DFT results

Within r2SCAN, Pt4Ce3 (R-3, rhombohedral) is found to have a volume of 22.2 Å³ per atom.
Within r2SCAN+rVV10, the (111) surface of Sr3N2 (Ia-3) is found to have an ionization potential of 2.27 eV.
Pd7Se2 (P2_1/c, monoclinic) was studied in r2SCAN, where its formation energy equals -0.17 eV per atom.
the ordered Cd0.75Zn0.25S(331) surface (P-43m, cubic) was studied in r2SCAN, where its surface energy equals 0.62 J/m².